Computed values

According to HSE06 + SOC, a Ge0.90625Si0.09375/Ge0.125Si0.875 heterostructure, strained to Si0.25Ge0.75 (110) has a conduction band offset (Ge0.125Si0.875 relative to Ge0.90625Si0.09375) of -0.396 eV, a valence band offset (Ge0.90625Si0.09375 relative to Ge0.125Si0.875) of 0.526 eV, a theoretical bandgap of Ge0.90625Si0.09375 of 0.771 eV and a theoretical bandgap of Ge0.125Si0.875 of 0.901 eV.
At the HSE06 with r2SCAN's spin-orbit shift level, PbO on PtTe2 shows a theoretical bandgap of PtTe2 of 0.646 eV and a theoretical bandgap of PbO of 3.56 eV.